First-principles data

Q: What does B3LYP-D4/C-PCM give for the first transition state in the aqueous cleavage of the Si-H bond of Si(SiH3)3-H (a cluster model of silicon) by OH⁻ (3 further explicit waters, etchant at 1 mol/L, associative path; at this point: Si-O forms)?
A: The Si–H_LG distance (LG: leaving group) is 1.555 angstrom, the imag. freq. (abs. value) is 91 1/cm, the interatomic distance r(Si-O) for the developing bond is 2.176 angstrom and the angle between the incoming and leaving groups at the reaction center is 178 deg.

Task: estimate the ωB97X-D3(BJ) result for Rh(acac)(cod) + SiH2Cl2 → RhH(SiHCl2)(acac)(cod) (oxidative addition, gas phase) (acac: acetylacetonate, cod: 1,5-cyclooctadiene).
Answer: r_Si–H (broken bond, product geometry) 2.40 angstrom, Mayer bond order of the broken Si-H bond in the product 0.10, distance between the newly bonded Rh and Si atoms in the product 2.25 angstrom, product Mayer bond order for the newly created Rh–Si bond 0.96, distance between the newly bonded Rh and H atoms in the product 1.54 angstrom and product Mayer bond order for the newly created Rh–H bond 0.80

Task: estimate the B3LYP-D4/C-PCM result for the intermediate in the aqueous cleavage of the Si-H bond of Si(OSiH3)3-H (a cluster model of silicon's native oxide) by water (helped by NH3) (3 further explicit waters, etchant at 1 mol/L, associative path; at this point: adduct).
Answer: Si–H_LG distance (LG: leaving group) 1.487 angstrom

Q: What does ωB97X-D3(BJ) give for the reactant complex of the gas-phase oxidative addition MoBr4 + SiH4 → MoH(SiH3)Br4 (triplet)?
A: The interatomic distance R(Si-H) for the bond cleaved during the reaction is 1.51 angstrom, the Mayer bond order for the silicon–hydrogen bond that undergoes cleavage in the reaction is 0.68, the molybdenum–silicon distance for the bond that the reaction forms is 3.16 angstrom, the MBO of the Mo–Si bond that forms in the reaction is 0.19, the molybdenum–hydrogen distance for the bond that the reaction forms is 1.98 angstrom and the MBO of the Mo–H bond that forms in the reaction is 0.24.

Q: What does B3LYP-D4/C-PCM give for the second transition state in the aqueous oxidation of the Si-H bond of Si(OH)-H on an edge of a ten-atom cage cut from silicon and capped with H, as on a (100) face (a cluster model of silicon) by HO2⁻ (3 further explicit waters, etchant at 1 mol/L, multistep oxidation; at this point: H-O forms, Si-H breaks, O-O breaks and H transfer)?
A: The Si–H_LG distance (LG: leaving group) is 1.626 angstrom and the imag. freq. (abs. value) is 653 1/cm.

Q: What does ωB97X-D3(BJ) give for the transition state on the gas-phase abstraction pathway from SiH2I2 + H to SiHI2 + H2 (doublet path)?
A: The r(Si–H) for the bond being broken is 1.54 angstrom, the Mayer bond index of the breaking Si···H bond is 0.79, the forming H–H bond length is 1.30 angstrom and the Mayer bond order (MBO) of the H–H bond being formed is 0.14.

Task: estimate the B3LYP-D4/C-PCM result for the second transition state in the aqueous cleavage of the Si-H bond of Si(OSiH3)(SiH3)(OH)-H (a cluster model of silicon with oxygen) by OH⁻ (3 further explicit waters, etchant at 1 mol/L, associative path; at this point: Si-H breaks).
Answer: Si–H_LG distance (LG: leaving group) 2.183 angstrom and imag. freq. (abs. value) 253 1/cm

Task: estimate the ωB97X-D3(BJ) result for the oxidative addition Pt(CH3)2(g) + SiH4(g) → PtH(SiH3)(CH3)2(g) (remark: a species has a lower, rearranged form; the bond is only partly broken in the product).
Answer: r_Si–H (broken bond, product geometry) 1.70 angstrom, Mayer bond order of the broken Si-H bond in the product 0.48, distance between the newly bonded Pt and Si atoms in the product 2.38 angstrom, product Mayer bond order for the newly created Pt–Si bond 0.73, distance between the newly bonded Pt and H atoms in the product 1.69 angstrom and product Mayer bond order for the newly created Pt–H bond 0.45

Task: estimate the B3LYP-D4/C-PCM result for the second intermediate in the aqueous cleavage of the Si-H bond of SiH(SiH3)2-H (a cluster model of silicon) by OH⁻ (2 further explicit waters, etchant at 1 mol/L, associative path; at this point: with the bond broken and a new group on the center).
Answer: Si–H_LG distance (LG: leaving group) 3.457 angstrom, d(Si–O) of the new bond 1.652 angstrom and angle between the newly bound group and the leaving group at the reaction center 37 deg

Task: estimate the ωB97X-D3(BJ) result for the abstraction reaction SiH2I2 + OH → SiHI2 + H2O in the gas phase.
Answer: first reactant's reacting Si–H bond length 1.48 angstrom, Mayer bond order (MBO) of the reactive Si–H bond in the first reactant 0.94 and Hirshfeld partial charge on the Si atom of the first reactant 0.24 e

Task: estimate the B3LYP-D4/C-PCM result for the third transition state in the aqueous oxidation of the Si-H bond of Si(SiH3)(OH)2-H (a cluster model of silicon) by peracetic acid (3 further explicit waters, etchant at 1 mol/L, multistep oxidation; at this point: H-O forms, Si-H breaks, O-O breaks and 3 H transfers).
Answer: Si–H_LG distance (LG: leaving group) 1.585 angstrom and imag. freq. (abs. value) 583 1/cm

Q: What does B3LYP-D4/C-PCM give for the intermediate in the aqueous cleavage of the Si-H bond of Si(SiH3)3-H (a cluster model of silicon) by HO2⁻ (keeping its O-O bond) (3 further explicit waters, etchant at 1 mol/L, associative path; at this point: adduct)?
A: The Si–H_LG distance (LG: leaving group) is 1.577 angstrom, the d(Si–O) of the new bond is 1.994 angstrom and the angle between the newly bound group and the leaving group at the reaction center is 175 deg.

Q: What does B3LYP-D4/C-PCM give for the second transition state in the aqueous cleavage of the Si-H bond of Si(OSiH3)(SiH3)2-H (a cluster model of silicon's native oxide) by water (3 further explicit waters, in pure water, associative path; at this point: Si-H breaks and H transfer)?
A: The Si–H_LG distance (LG: leaving group) is 1.818 angstrom and the imag. freq. (abs. value) is 540 1/cm.

Q: What does B3LYP-D4/C-PCM give for the second transition state in the aqueous cleavage of the Si-H bond of Si(OSiH3)3-H (a cluster model of silicon's native oxide) by water (helped by ethylenediamine) (3 further explicit waters, etchant at 1 mol/L, associative path; at this point: Si-H breaks and 2 H transfers)?
A: The Si–H_LG distance (LG: leaving group) is 1.958 angstrom and the imag. freq. (abs. value) is 966 1/cm.

Task: estimate the B3LYP-D4/C-PCM result for the intermediate in the aqueous cleavage of the Si-H bond of Si(SiH3)2(OH)-H (a cluster model of silicon) by F⁻ (3 further explicit waters, etchant at 1 mol/L, associative path; at this point: adduct).
Answer: Si–H_LG distance (LG: leaving group) 1.484 angstrom, d(Si–F) of the new bond 1.933 angstrom and angle between the newly bound group and the leaving group at the reaction center 85 deg

Q: What does B3LYP-D4/C-PCM give for the intermediate in the aqueous cleavage of the Si-H bond of Si(SiH3)(PH2)(OH)-H (a cluster model of silicon with phosphorus) by HF (3 further explicit waters, etchant at 1 mol/L, associative path; at this point: adduct)?
A: The Si–H_LG distance (LG: leaving group) is 1.545 angstrom, the d(Si–F) of the new bond is 1.804 angstrom and the angle between the newly bound group and the leaving group at the reaction center is 175 deg.

Q: What does ωB97X-D3(BJ) give for gaseous SiH2(vinyl)⁻ (singlet, anion of: dihydrido(vinyl)silicon)?
A: The distance from the silicon centre to a ligand hydrogen atom is 1.536 angstrom, the distance from the silicon centre to a ligand carbon atom is 1.918 angstrom, the narrowest C–Si–H angle is 97 deg, the max. bond angle C-Si-H is 98 deg and the H–Si–H interatomic angle is 97 deg.

Task: estimate the B3LYP-D4/C-PCM result for the first transition state in the aqueous cleavage of the Si-H bond of SiH2(GeH3)-H (a cluster model of SiGe) by F⁻ (3 further explicit waters, etchant at 1 mol/L, associative path; at this point: Si-F forms).
Answer: Si–H_LG distance (LG: leaving group) 1.481 angstrom, imag. freq. (abs. value) 114 1/cm, interatomic distance r(Si-F) for the developing bond 2.167 angstrom and angle between the incoming and leaving groups at the reaction center 81 deg

Task: estimate the ωB97X-D3(BJ) result for gaseous SiHMeCl2⁺ (doublet, cation of: dichloro(methyl)silane).
Answer: distance from the silicon centre to a ligand hydrogen atom 1.468 angstrom, Si–C separation 2.183 angstrom, distance from the silicon centre to a ligand chlorine atom 1.974 angstrom, carbon–silicon–chlorine angle 101 deg, carbon–silicon–hydrogen angle 97 deg and Cl–Si–Cl interatomic angle 117 deg

Q: What does ωB97X-D3(BJ) give for gaseous SiHF2Cl⁺ (doublet, cation of: chlorodifluorosilane)?
A: The Si–H separation is 1.453 angstrom, the distance from the silicon centre to a ligand fluorine atom is 1.548 angstrom, the Si–Cl separation is 2.296 angstrom, the narrowest Cl–Si–F angle is 95 deg, the max. bond angle Cl-Si-F is 99 deg and the chlorine–silicon–hydrogen angle is 106 deg.

Task: estimate the ωB97X-D3(BJ) result for the TS of the protolysis SiH4(g) + HI(g) → SiH3I(g) + H2(g) (singlet path).
Answer: r(Si–H) for the bond being broken 1.72 angstrom, Mayer bond index of the breaking Si···H bond 0.37, r(H–I) for the bond being broken 2.13 angstrom, Mayer bond index of the breaking H···I bond 0.24, Si···I separation in the nascent bond 2.90 angstrom and MBO(Si···I) for the bond being formed 0.55

Task: estimate the B3LYP-D4/C-PCM result for the first transition state in the aqueous oxidation of the Si-H bond of Si(OSiH3)3-H (a cluster model of silicon's native oxide) by HOCl (3 further explicit waters, etchant at 1 mol/L, multistep oxidation; at this point: Si-O forms and H transfer).
Answer: Si–H_LG distance (LG: leaving group) 1.469 angstrom, imag. freq. (abs. value) 345 1/cm, interatomic distance r(Si-O) for the developing bond 2.122 angstrom and angle between the incoming and leaving groups at the reaction center 80 deg

Q: What does B3LYP-D4/C-PCM give for the first intermediate in the aqueous cleavage of the Si-H bond of SiF3-H by F⁻ (3 further explicit waters, etchant at 1 mol/L, associative path; at this point: adduct)?
A: The Si–H_LG distance (LG: leaving group) is 1.469 angstrom.

Q: What does B3LYP-D4/C-PCM give for the third transition state in the aqueous cleavage of the Si-H bond of Si(OH)2F-H by F⁻ (3 further explicit waters, etchant at 1 mol/L, associative path; at this point: 2 H transfers)?
A: The Si–H_LG distance (LG: leaving group) is 4.326 angstrom and the imag. freq. (abs. value) is 1335 1/cm.